Q: What does DFT-r2SCAN give for Co incorporated on the Ge sublattice in rutile GeO2 in P4_2/mnm, #136 (net spin 1 μB at charge 0 and 0 μB at charge -1) (remark: a lower electronic state was found; such values missed their lab check)?
A: The PL band width W(0 K) for electron capture by the 0 state is 0.53 eV.

Q: What does LAK on r2SCAN geometries give for an O atom (bonded to 1 In and 2 Ga at 1.85 to 2.09 Å) in amorphous multicomponent oxide with In, Ga and Zn cations in a mole ratio of 1:4:1 (defect-free, quenched sample 8) (remark: such values missed their lab check; a learned potential made the glass)?
A: The NQCC C_Q for ¹⁷O is 5.16 MHz.

Task: estimate the DD-PBE0 on HSE06 geometries result for Sc on Hf's site next to W on Hf's site in monoclinic HfO2 in P21/c (charge -1, spin 1, about C1 symmetry, nucleus: Sc with 7 O at 2.07 to 2.35 Å, part of the defect, 3.25 Å from the atom with the most spin).
Answer: spin density integrated over the atom's Voronoi cell 0.003 electrons

Task: estimate the DFT-r2SCAN result for an O atom (bonded to 2 In and 1 Zn; 3.00 Å from the defect) at two interstitial H from a split H2 (charge 0; as one H on metal and a hydroxyl; the metals nearest to either H are In at 1.7 Å, Zn at 2.4 Å, Zn at 2.4 Å, In at 2.8 Å and Zn at 3.4 Å) in underdense amorphous InGaZnO4 of density 4.75 g/cm³ (remark: not checked against measurements; a learned potential made the glass; the structure isn't a minimum in HSE06; with the core hole its sign may differ).
Answer: initial-state contribution to the O 1s binding energy shift from the average over O atoms in the defect-free film -0.09 eV and change in the atom's initial-state O 1s binding energy on introducing the defect 0.42 eV

Q: What does PBEsol on r2SCAN+rVV10 geometries give for a free-standing (001) slab of polar orthorhombic (Pca21) ZrO2 with 6 cation layers (polar axis c, 1×2 cell, with 2 × (OH⁻ added on the positive face and H⁺ added on the negative face), doped with 2 Gd for Zr and 1 O vacancy per 53 Å² cell, dopants in the outermost cation layer at the polarization's positive face) (remark: not checked against measurements; includes a lasting rearrangement of the host)?
A: The dopant solution energy (bixbyite Gd2O3 consumed, monoclinic ZrO2 formed) is -0.303 eV per Gd.

Q: What does RPBE//rev-vdW-DF2 give for the reaction CH3CH2OH* → CH3CHOH* + H* on Rh(111) precovered with 1.3 hfac per nm² (1.57 nm² cell, hfac: hexafluoroacetylacetonate) (remark: not checked against measurements)?
A: The ΔE of reaction with adsorbates at infinite separation is 0.20 eV.

Q: What does DD-r2SCAN give for C incorporated on the O sublattice next to Ca incorporated on the Al sublattice in α-Al2O3 in R-3c, #167 (in its lowest form at each charge) (remark: the pair may not be bound; the supercell may bias an open shell's anisotropy; not checked against measurements)?
A: The ∂E^f/∂ε_biax, (001) plane, tensile ε > 0, q = -2, EF = VBM is -804 meV/%, the strain sensitivity of the defect formation energy under [100] uniaxial tensile stress, signed minimum over orientations (q = -2, Fermi level at VBM) is -297 meV/% and the max. dE_f/dε over orientations (uniaxial stress ∥ [100], tensile ε > 0, q = -2, EF = E_VBM) is -274 meV/%.

Q: What does PBEsol on rescaled r2SCAN geometries give for He migration by the interstitial mechanism in VSi2 in P6222 (remark: not checked against measurements; reaching this path from the most stable site may cost more)?
A: The activation energy for migration along [001] neglecting zero-point energy is 0.13 eV and the ZPE-corrected migration barrier in the [001] direction (ZPE from r2SCAN) is 0.10 eV.

Q: What does r2SCAN-D4//ωB97X-D3(BJ) give for the gas-phase oxidative addition Mo(CH2CHCH2)Cp(CO) + CH4 → MoH(CH2CHCH2)(CH3)Cp(CO) (remark: the same calculation in ωB97M-V missed its lab check on transition metals' reaction enthalpies; the path may end in a higher isomer of the product)?
A: The ΔH of reaction at 298 K is -9.9 kJ mol⁻¹.

Q: What does DFT-HSE06 give for free-standing GaSe monolayer with Si at the Se site (remark: such sites, shapes and spins missed their lab check)?
A: The total spin moment, charge state -2 is 0.0 μB, the distance from Si to the nearest Ga atom, charge state q = -2 is 2.40 Å and the Bader charge of the Si atom in charge state -2 is -0.13 e.

Task: estimate the DFT-PBEsol result for cleavage along a (0001) plane doped with Cr at Co sites in Co in P6_3/mmc, #194 (4.78 Cr per nm² or 1 per 4 primitive cells of the plane, neutral cell, cut between atomic planes 1.98 Å apart, with Cr in the crystal before cleaving).
Answer: net Bader charge of chromium 0.66 e, shortest Cr-Co interatomic distance 2.434 Å, μ(Cr) 1.61 μB and length increase ΔL perpendicular to the sheet -0.01 Å

Task: estimate the r2SCAN ΔSCF result for Ge incorporated on the Y sublattice next to interstitial O in cubic Y2O3 in Ia-3, #206 (charge +1, on the Y site with 6 O at 2.25 to 2.33 Å, atom: O with 1 O at 1.48 Å, 1 Ge at 1.92 Å and 2 Y at 2.48 to 2.69 Å, part of the defect) (remark: such values missed their lab check).
Answer: O 1s core-level shift (CLS) referenced to the ideal bulk crystal 3.44 eV, initial-state term of ΔEB(O 1s) (defective minus perfect crystal) 3.40 eV and final-state contribution to the O 1s core-level shift relative to the perfect crystal 0.04 eV

Task: estimate the optB88-vdW//rev-vdW-DF2 result for dissociation of adsorbed SiH3Cl into SiH3* and Cl* on the Co/Si-terminated (100) surface of CoSi at a Cl precoverage of 8.5 nm⁻² (1.17 nm² cell) (remark: the same calculation in rev-vdW-DF2 missed its lab check on clean surfaces' barriers; the saddle has no imaginary mode on a rigid slab; the layer rearranges into a higher form than its reference, and a lower one may exist).
Answer: transition-state energy referenced to the vapor-phase reactant 3.31 eV

Task: estimate the DFT-r2SCAN result for Si dopant on the P sublattice at the Ga-core Lomer dislocation (pure edge) in GaP in F-43m, #216 (Burgers vector 1/2⟨110⟩, line along ⟨110⟩, glide plane (001), core structure: 5/7 ring, one defect per 15.4 Å of line) (remark: not checked against measurements; the crystal between the cell's cores is strongly sheared).
Answer: bulk defect level (0/-1) above Ev 0.08 eV

Task: estimate the LDA on r2SCAN+rVV10 geometries result for a free-standing (011) slab of polar orthorhombic (Pca21) Hf0.5Zr0.5O2 with 8 cation layers (polar axis c, Hf and Zr in alternate planes, with 1 × (O replaced by NH) on each face per 37 Å² cell) (remark: not checked against measurements; includes the effect of the field from its faces' net charge; the bare film is only metastable; it may have no barrier to the lower form; only metastable).
Answer: ΔE_rxn of the bare slab with NH3, evolving H2O, per O exchanged for NH (negative if exothermic) 0.960 eV

Q: What does HSE06 on r2SCAN geometries give for MgZnO2 (Pmc21) with 6.25% of the Mg sites occupied by Ge (1.3×10²¹ cm⁻³) (ordered alloy, periodic array of neutral dopants, at the undoped r2SCAN lattice, no spin-orbit coupling) (remark: not checked against measurements)?
A: The calculated EC − EV of the undoped host is 3.844 eV and the calculated doped-supercell band gap (filled to empty bands, sampled k-points) is 2.353 eV.

Task: estimate the HSE06 ΔSCF on r2SCAN+rVV10 geometries result for a surface F atom (bonded to Si, and to Zr of the adsorbate; level with the adsorbate-free surface's top heavy atom) beside reacted ZrCl4 (split into Cl3FZr (with F from the slab, on F) and Cl (on Si)) on fully F-covered Si(111) (one terminal F per top Si) (coverage 0.87 per nm²) (remark: its lab check passed, but had no case like this; an idealized termination; other products may be lower).
Answer: F 1s binding energy (referenced to the vacuum level of the adsorbate-free surface, calibrated to one measured line) 692.45 eV

Q: What does DFT-r2SCAN give for vacancy-mediated vanadium diffusion in Mo3Si in Pm-3n, #223 (on Mo's site, paired with a vacancy of Mo) (remark: not checked against measurements)?
A: The impurity–vacancy binding energy (positive if attractive) is -0.04 eV.

Task: estimate the PBE0-D3(BJ)/SMD//B3LYP-D4 result for H2PO4⁻ attack on a Si(OSiH3)(OH)2-OH cluster representing SiO2 with Si–O bond rupture in aqueous medium (3 further explicit waters, etchant at 1 mol/L, associative path) (remark: this method missed its lab check).
Answer: activation free energy at 25 °C (largest rise from the reactants or any earlier minimum) 49.7 kJ mol⁻¹ and log₁₀(k_TST/s⁻¹) per bond (25 °C, [etchant] = 1 M) 4.1

Q: What does r2SCAN+rVV10 give for B3-type AlN with cation-site occupancies of 12.5% Sr and 12.5% Ti (stress-free, one quasi-random Al36Sr6Ti6N48 cell)?
A: The ECN of Al is 3.9, the mean interatomic distance from Al to its bonded neighbors is 1.911 Å, the ECN of Ti is 3.9, the mean interatomic distance from Ti to its bonded neighbors is 1.925 Å, the ECN of Sr is 4.0 and the mean interatomic distance from Sr to its bonded neighbors is 2.372 Å.

Task: estimate the DFT-PBEsol result for an interstitial Au atom in 2H-AlN (charge +1) (remark: rough, as an atom is too loosely held to be harmonic).
Answer: Au–N stretching force constant for the nearest N atom 20.9 eV/Å², Au–N stretching force constant for the 2nd nearest N atom 11.8 eV/Å², Au–Al stretching force constant for the nearest Al atom 14.3 eV/Å² and Au–Al stretching force constant for the 2nd nearest Al atom 9.3 eV/Å²

Task: estimate the DD-r2SCAN result for Sc incorporated on the Zr sublattice in m-ZrO2 (net spin 1 μB at charge 0 and 0 μB at charge -1) (remark: the same atoms are lower as another defect; from an extrapolated curve; such values missed their lab check).
Answer: Franck–Condon shift dFC in charge state 0, from the geometry of charge state -1 1.11 eV and Huang–Rhys factor S for relaxation in charge state 0 from the geometry of charge state -1 26

Q: What does r2SCAN ΔSCF on r2SCAN+rVV10 geometries give for a surface N atom (bonded to 2 Si, and to C and Mg of the adsorbate; 0.5 Å below the adsorbate-free surface's top heavy atom) beside reacted MgCp2 (split into C5H5Mg (on N and Si) and C5H5 (on Si)) on bare (0001)-oriented β-Si3N4 surface (coverage 0.67 per nm²) (remark: its lab check passed, but had no case like this; the surface is metastable, as it has a lower form; other products may be lower)?
A: The N 1s binding energy (referenced to the vacuum level of the adsorbate-free surface, calibrated to one measured line) is 403.54 eV, the ΔBE(N 1s) vs. the substrate peak is 0.90 eV, the initial-state component of the N 1s binding energy shift with respect to the substrate line is 0.78 eV and the screening component of the substrate-referenced nitrogen 1s binding-energy shift is 0.12 eV.

Task: estimate the r2SCAN on HSE06 geometries result for a C-on-Si antisite defect next to F incorporated on the C sublattice in 4H-SiC in P6_3mc, #186 (4H polytype, charge +2, spin 1/2, on the hexagonal site of Si and the quasi-cubic site of C, about Cs symmetry, nucleus: Si with 4 C at 1.87 to 1.92 Å, 2.69 Å from the atom with the most spin, mean of 2 alike) (remark: the isotropic part lacks core polarization).
Answer: ²⁹Si isotropic hyperfine coupling constant -76.6 MHz and ²⁹Si dipolar hyperfine coupling T (A∥ = a_iso + 2T) -4.52 MHz

Q: What does rev-vdW-DF2 give for the band of the bend of OH bonded to Si (the higher in wavenumber of 2 such; one mode per cell) at the reacting site after the step O-H* + SiMe3(NEt2) → O-SiMe2(NEt2)* + CH4 on hydroxylated (101) face of α-cristobalite SiO2 with 4.9 OH nm⁻² present as single silanols (1.6 nm² cell) (remark: such values missed their lab check in r2SCAN+rVV10; the product may have lower forms)?
A: The vibrational frequency in the harmonic approximation is 1256 cm⁻¹.

Q: What does r2SCAN ΔSCF on r2SCAN+rVV10 geometries give for a surface O atom (bonded to O and 3 La; 1.4 Å below the adsorbate-free surface's top heavy atom) beside reacted SF6 (split into F4S (on La) and 2 × F (on La)) on clean h-La2O3(0001) surface (coverage 0.83 per nm²) (remark: its lab check passed, but had no case like this; the substrate's O line converged slowly; other products may be lower)?
A: The initial-state component of the O 1s binding energy shift with respect to the substrate line is 2.61 eV.

Q: What does DFT-PBEsol give for polar orthorhombic (Pca21) HfO2 with Ga on 9.38% of the cation sites and V on 9.38% of the cation sites (stress-free, one quasi-random Hf26Ga3V3O64 cell, single domain, axis 1 the long one and 3 along the polarization as counted from fluorite) (remark: not checked against measurements; functionals disagree widely)?
A: The piezoelectric constant e33 is -1.43 C m⁻².

Q: What does DFT-HSE06 give for interstitial C next to an interstitial H atom in diamond (C) (net spin 1 μB at charge 0 and 0 μB at charge -1)?
A: The ΔQ (0/-1) is 0.25 amu^½ Å and the largest shift in atomic position between the relaxed 0 and -1 charge states is 0.02 Å.

Task: estimate the RPBE result for an ordered alloy with cadmium at a site fraction x = 1/8 on the indium sublattice of InP in F-43m, #216 (neutral In7CdP8 cell of symmetry F-43m).
Answer: average lattice parameter a referred to the host unit cell 6.013 Å

Q: What does DFT-HSE06 give for a Si atom (bonded to 2 O at 1.63 to 1.66 Å, 1 N at 1.72 Å and 1 Si at 2.30 Å; 1.4 Å from the defect's centre; 0.5 Å into the amorphous SiO2 from the interface) at an O vacancy (charge 0; 0.2 Å into the amorphous SiO2 from the interface) in a stack of SiO2 on Si3N4 (remark: one small model of the interface)?
A: The q_Si (IAO, ground state) is 1.33 e.

Task: estimate the ωB97X-D3(BJ) result for the transition state of the gas-phase protolysis SiH2(N(CH3)2)(NH2) + NH3 → SiH(N(CH3)2)(NH2)2 + H2 (singlet path).
Answer: breaking silicon–hydrogen bond distance 1.89 Å, Mayer bond order for the Si-H bond being cleaved 0.42, breaking hydrogen–nitrogen bond distance 1.24 Å, Mayer bond order for the H-N bond being cleaved 0.44, Si···N separation in the nascent bond 1.87 Å and Mayer's bond order for the nascent silicon-nitrogen bond 0.73

Q: What does TASK give for near-interface Ga vacancy in a pseudomorphic In0.5Ga0.5As/InP(001) heterostructure (5.2 Å into the In0.5Ga0.5As from interface 1, at a site bonded to 4 As) (remark: one site in one model; one charge is only metastable; the defect moves or rebonds away from this site; not converged with the cell's size; the same calculation in HSE06 missed its lab check)?
A: The ε(+3/+1) − E_VBM, In0.5Ga0.5As is -0.34 eV, the ε(+2/+1) − E_VBM, In0.5Ga0.5As is -0.63 eV and the ε(+1/0) − E_VBM, In0.5Ga0.5As is 0.83 eV.